Simulation summary

Calculations on Cd2PbS2Te in I-4m2 with r2SCAN meta-GGA (remark: without LO-TO splitting) yield a top optical phonon of 249 cm-1.

Calculations on ordered Cs3TeSe0.5S0.5 in P3 (at the lattice parameters of Fr6Te2SeS) with HSE06 hybrid DFT (remark: without LO-TO splitting) yield a top optical phonon of 378 cm-1.